1. hexagonal LuAlO<sub>3</sub> (lutetium orthoaluminate) [P6<sub>3</sub>cm, #185]: HSE06 calculated band gap 5.60 eV
2. Ba4As2Se [I-42d]: r2SCANh calculated band gap 1.99 eV
3. NiNbO3 [P-1]: HSE06 calculated band gap 1.45 eV
4. 4Hb-tantalum disulphide [P6<sub>3</sub>/mmc, #194]: optB86b-vdW calculated band gap 0.00 eV
5. CsSr5N10 [Cmmm]: HSE06 calculated band gap 0.00 eV
6. monoclinic K<sub>2</sub>Y<sub>2</sub>PtTiO<sub>8</sub> [P2<sub>1</sub>, #4]: PBEsol calculated band gap 1.25 eV
7. rhombohedral BiVO<sub>3</sub> [R3c, #161]: r2SCAN calculated band gap 0.28 eV
8. monoclinic Sr<sub>3</sub>BiCuTi<sub>3</sub>O<sub>12</sub> [Cc, #9]: r2SCAN calculated band gap 1.01 eV